{"formula": "wurtzite beryllium oxide", "case": "diffusion of Be-site Mg via Be vacancies, path: the lowest for long-range travel within one plane, charge -2", "xc": "DFT-PBEsol", "remark": "a rival form or path lies close; not checked against measurements", "lowest eigenvalue of the saddle-point elastic dipole tensor relative to the orientation-averaged ground state (positive for lattice expansion) [eV]": -6.1, "intermediate principal value of the saddle-point elastic dipole tensor relative to the orientation-averaged ground state (positive = expansive) [eV]": 0.3, "maximum eigenvalue of the elastic dipole difference P_saddle − ⟨P_gs⟩, with ⟨ ⟩ the average over orientations (positive = expansive) [eV]": 4.8}
{"formula": "rhombohedral lanthanum aluminate", "sg": "R-3c", "case": "vanadium interstitial migration, path: the lowest for long-range travel along one line, charge +2", "xc": "DFT-HSE06", "remark": "rough, as the host's stress is far from linear; a rival form or path lies close; the supercell may bias an open shell's anisotropy; not checked against measurements", "lowest eigenvalue of the saddle-point elastic dipole tensor relative to the orientation-averaged ground state (positive for lattice expansion) [eV]": -10.8, "intermediate principal value of the saddle-point elastic dipole tensor relative to the orientation-averaged ground state (positive = expansive) [eV]": -6.9, "maximum eigenvalue of the elastic dipole difference P_saddle − ⟨P_gs⟩, with ⟨ ⟩ the average over orientations (positive = expansive) [eV]": 23.8}
{"formula": "zircon-type hafnium silicate", "case": "Mn interstitial migration, path: the lowest for long-range travel along one line, charge +3", "xc": "DFT-PBEsol", "remark": "the supercell may bias an open shell's anisotropy; not checked against measurements", "lowest eigenvalue of the saddle-point elastic dipole tensor relative to the orientation-averaged ground state (positive for lattice expansion) [eV]": -2.8, "intermediate principal value of the saddle-point elastic dipole tensor relative to the orientation-averaged ground state (positive = expansive) [eV]": 1.0, "maximum eigenvalue of the elastic dipole difference P_saddle − ⟨P_gs⟩, with ⟨ ⟩ the average over orientations (positive = expansive) [eV]": 3.2}
{"formula": "aluminum arsenide", "case": "In interstitial migration, path: the lowest for long-range travel, charge +1", "xc": "DFT-r2SCAN", "remark": "a rival form or path lies close; not checked against measurements", "lowest eigenvalue of the saddle-point elastic dipole tensor relative to the orientation-averaged ground state (positive for lattice expansion) [eV]": -4.1, "intermediate principal value of the saddle-point elastic dipole tensor relative to the orientation-averaged ground state (positive = expansive) [eV]": -2.6, "maximum eigenvalue of the elastic dipole difference P_saddle − ⟨P_gs⟩, with ⟨ ⟩ the average over orientations (positive = expansive) [eV]": 5.2}
{"formula": "HfO2", "sg": "Pca21", "case": "Cr migration by the interstitial mechanism, path: the lowest for long-range travel along one line, charge 0", "xc": "DFT-HSE06", "remark": "a change of spin could lower the barrier; the supercell may bias an open shell's anisotropy; not checked against measurements", "lowest eigenvalue of the saddle-point elastic dipole tensor relative to the orientation-averaged ground state (positive for lattice expansion) [eV]": -2.9, "intermediate principal value of the saddle-point elastic dipole tensor relative to the orientation-averaged ground state (positive = expansive) [eV]": 6.7, "maximum eigenvalue of the elastic dipole difference P_saddle − ⟨P_gs⟩, with ⟨ ⟩ the average over orientations (positive = expansive) [eV]": 24.3}
{"formula": "α-quartz germanium dioxide", "case": "La interstitial migration, path: the lowest for long-range travel along one line, charge +3", "xc": "DFT-r2SCAN", "remark": "a rival form or path lies close; depends on the cell's size; not checked against measurements", "lowest eigenvalue of the saddle-point elastic dipole tensor relative to the orientation-averaged ground state (positive for lattice expansion) [eV]": -9.4, "intermediate principal value of the saddle-point elastic dipole tensor relative to the orientation-averaged ground state (positive = expansive) [eV]": -1.0, "maximum eigenvalue of the elastic dipole difference P_saddle − ⟨P_gs⟩, with ⟨ ⟩ the average over orientations (positive = expansive) [eV]": 7.4}
{"formula": "silver", "case": "diffusion of Ag-site Ga via Ag vacancies, path: the lowest for long-range travel", "xc": "DFT-PBEsol", "remark": "this method missed its lab check", "lowest eigenvalue of the saddle-point elastic dipole tensor relative to the orientation-averaged ground state (positive for lattice expansion) [eV]": -0.4, "intermediate principal value of the saddle-point elastic dipole tensor relative to the orientation-averaged ground state (positive = expansive) [eV]": 0.5, "maximum eigenvalue of the elastic dipole difference P_saddle − ⟨P_gs⟩, with ⟨ ⟩ the average over orientations (positive = expansive) [eV]": 5.0}
{"formula": "zinc-blende ZnS", "sg": "F-43m", "case": "diffusion of Zn-site Cd via Zn vacancies, path: the lowest for long-range travel, charge -2", "xc": "DFT-HSE06", "remark": "a rival form or path lies close; not checked against measurements", "lowest eigenvalue of the saddle-point elastic dipole tensor relative to the orientation-averaged ground state (positive for lattice expansion) [eV]": -5.0, "intermediate principal value of the saddle-point elastic dipole tensor relative to the orientation-averaged ground state (positive = expansive) [eV]": -1.2, "maximum eigenvalue of the elastic dipole difference P_saddle − ⟨P_gs⟩, with ⟨ ⟩ the average over orientations (positive = expansive) [eV]": 2.3}
{"formula": "C-type yttrium oxide", "case": "diffusion of Y-site Ca via Y vacancies, path: the lowest for long-range travel, charge -4", "xc": "DFT-HSE06", "remark": "the pair may not be bound; a rival form or path lies close; not checked against measurements", "lowest eigenvalue of the saddle-point elastic dipole tensor relative to the orientation-averaged ground state (positive for lattice expansion) [eV]": -8.4, "intermediate principal value of the saddle-point elastic dipole tensor relative to the orientation-averaged ground state (positive = expansive) [eV]": 0.7, "maximum eigenvalue of the elastic dipole difference P_saddle − ⟨P_gs⟩, with ⟨ ⟩ the average over orientations (positive = expansive) [eV]": 5.2}
{"formula": "3C-silicon carbide", "sg": "F-43m", "case": "K interstitial migration, path: the lowest for long-range travel, charge +1", "xc": "DFT-HSE06", "remark": "a change of spin could lower the barrier; not checked against measurements", "lowest eigenvalue of the saddle-point elastic dipole tensor relative to the orientation-averaged ground state (positive for lattice expansion) [eV]": -5.3, "intermediate principal value of the saddle-point elastic dipole tensor relative to the orientation-averaged ground state (positive = expansive) [eV]": 2.3, "maximum eigenvalue of the elastic dipole difference P_saddle − ⟨P_gs⟩, with ⟨ ⟩ the average over orientations (positive = expansive) [eV]": 16.7}
{"formula": "disilicon dinitride oxide", "sg": "Cmc21", "case": "Ag interstitial migration, path: the lowest for long-range travel along one line, charge 0", "xc": "DFT-PBEsol", "remark": "the supercell may bias an open shell's anisotropy; not checked against measurements", "lowest eigenvalue of the saddle-point elastic dipole tensor relative to the orientation-averaged ground state (positive for lattice expansion) [eV]": -2.6, "intermediate principal value of the saddle-point elastic dipole tensor relative to the orientation-averaged ground state (positive = expansive) [eV]": 1.3, "maximum eigenvalue of the elastic dipole difference P_saddle − ⟨P_gs⟩, with ⟨ ⟩ the average over orientations (positive = expansive) [eV]": 3.7}
{"formula": "BN", "sg": "F-43m", "case": "Ni migration by the interstitial mechanism, path: the lowest for long-range travel, charge +2", "xc": "DFT-HSE06", "remark": "a rival form or path lies close; not checked against measurements", "lowest eigenvalue of the saddle-point elastic dipole tensor relative to the orientation-averaged ground state (positive for lattice expansion) [eV]": -13.6, "intermediate principal value of the saddle-point elastic dipole tensor relative to the orientation-averaged ground state (positive = expansive) [eV]": 7.2, "maximum eigenvalue of the elastic dipole difference P_saddle − ⟨P_gs⟩, with ⟨ ⟩ the average over orientations (positive = expansive) [eV]": 18.6}